α-quartz SiO2 [P3221], Mg on Si's site next to Zr on Si's site, charge -2, atom: Mg with 4 O at 1.87 to 1.92 Å, part of the defect; HSE06 ΔSCF on r2SCAN geometries (remark: such values missed their lab check, which had only other elements; the frozen core may make Mg's shifts 10 to 20% too large); Mg 2p XPS chemical shift vs. Mg on the Si site (q = -2) 0.14 eV
4H-SiC [P63mc], Cl on C's site next to Mg on Si's site, 4H polytype, charge -1, on the C site with 4 Si at 1.88 to 1.90 Å and the Si site with 4 C at 1.88 to 1.89 Å, atom: Mg with 3 C at 2.02 to 2.03 Å and 1 Cl at 2.30 Å, part of the defect; HSE06 ΔSCF on r2SCAN geometries (remark: such values missed their lab check, which had only other elements; the frozen core may make Mg's shifts 10 to 20% too large); Mg 2p XPS chemical shift vs. Mg on the Si site (q = -2) 1.22 eV
monoclinic HfO2, W–Mg complex (W_{Hf}–Mg_{Hf}), charge 0, atom: Mg with 7 O at 2.04 to 2.38 Å, part of the defect; HSE06 ΔSCF on r2SCAN geometries (remark: such values missed their lab check, which had only other elements; the frozen core may make Mg's shifts 10 to 20% too large); Mg 2p XPS chemical shift vs. Mg on the Hf site (q = -2) 0.65 eV
bixbyite In2O3 [No. 206], Mg–Mg complex (Mg_{In}–Mg_{In}), charge 0, on the In site with 6 O at 2.13 to 2.23 Å, atom: Mg with 6 O at 2.04 to 2.12 Å, part of the defect; r2SCAN ΔSCF (remark: such values missed their lab check, which had only other elements; the frozen core may make Mg's shifts 10 to 20% too large); Mg 2p XPS chemical shift vs. Mg on the In site (q = -1) 0.38 eV; Mg 2p initial-state CLS vs. Mg_In (q = -1) 0.37 eV; core-hole screening contribution to the Mg 2p binding-energy shift with respect to substitutional Mg_In with charge -1 0.01 eV
GaN, Mg–F complex (Mg_{Ga}–F_{N}), charge -1, atom: Mg with 1 F at 1.91 Å and 3 N at 2.00 to 2.02 Å, part of the defect; PBEsol ΔSCF on r2SCAN geometries (remark: such values missed their lab check, which had only other elements; the frozen core may make Mg's shifts 10 to 20% too large); Mg 2p XPS chemical shift vs. Mg on the Ga site (q = -1) 0.59 eV
hexagonal BN, Mg–B complex (Mg_{B}–B_{N}), at the measured lattice, charge +1, atom: Mg with 5 N at 2.26 to 2.69 Å and 7 B at 2.30 to 2.68 Å, part of the defect; r2SCAN ΔSCF (remark: such values missed their lab check, which had only other elements; the frozen core may make Mg's shifts 10 to 20% too large; less sure, as charge may have moved towards the hole); Mg 2p XPS chemical shift vs. Mg on the B site (q = -1) 4.90 eV; core-hole screening contribution to the Mg 2p binding-energy shift with respect to substitutional Mg_B with charge -1 -0.29 eV